Calculated properties

Formula, Symmetry, Functional, Remark, Mean electron effective mass [electron masses]
RbLuRuH₆, "F4̄3m, no. 216", GGA-PBEsol, -, 0.75
Na2InSbIBr5, P1, r²SCAN, doubtful, 0.70
ordered Cd₀.₅Zn₀.₅SiSb₂, "I4̄, no. 82", r²SCAN, doubtful, 0.05
TiN₂O₆F₂, "P3̄, no. 147", r²SCAN, doubtful, 5.30
tribarium silicate, "P4̄3m, no. 215", GGA-PBEsol, -, 0.40
CuAgZnSiTe₄, "I4̄, no. 82", r2SCAN+D4+SOC, doubtful: the gap is so narrow that the bands may be inverted, 0.07
YScIn2N4, C2/m, SOGGA, -, 0.19
Hf₂ZrS₄Se₂, "P3m1, no. 156", r2SCAN+D3(BJ), -, 0.61
BaCd₂O₃, "Immm, no. 71", r2SCAN+rVV10, -, 0.23
MgCu₂Se₂, "P3̄m1, no. 164", LDA, -, 0.08
HgPb₂Cl₄, "C2/m, no. 12", r²SCAN, -, 0.35
Ag₂CS₃, "P2₁/m, no. 11", BEEF-vdW, -, 0.48
BeHgGeTe₄, "I4̄, no. 82", LDA, doubtful: the gap is so narrow that the bands may be inverted, 0.24
RbTlSe, R3m, MGGAC, -, 0.44
Li2MgSnSe2Te2, C2, r²SCAN, -, 0.26
CdAl₄Sb₄Se, "R3m, no. 160", GGA-PBEsol, -, 0.10
Be₃Hg₂Se₃Te₂, "Cm, no. 8", HSE, -, 0.17
GaB₂AlN₃As, "Pm, no. 6", HSE, -, 0.29
CuAl₂AsS₂, "I4̄m2, no. 119", r²SCAN, -, 0.33
Cs₂CaS₂, "Ibam, no. 72", r²SCAN, -, 0.36
Na₂Li₂BaP₂, "R3̄m, no. 166", r²SCAN, -, 0.42
RbCdLaF₆, "P312, no. 149", r2SCAN+D3(BJ)-ATM, -, 0.65
La₂In₂O₂Se₃S, "Pmc2₁, no. 26", r²SCAN, -, 0.36
In₃Ga₃SSe₅, "Cm, no. 8", HSE06+D3(BJ), -, 0.15